crystal  case  functional  remark  intrinsic-atomic-orbital (IAO) charge of Si (ground state) [e]
nitrided SiO<sub>2</sub> layer on (001)-oriented Si  Si atom (bonded to 1 O at 1.65 Å, 1 N at 1.79 Å and 2 Si at 2.35 to 2.37 Å; 0.4 Å into the Si from the interface) in a stack  hybrid DFT (HSE06)  one small model of the interface  0.95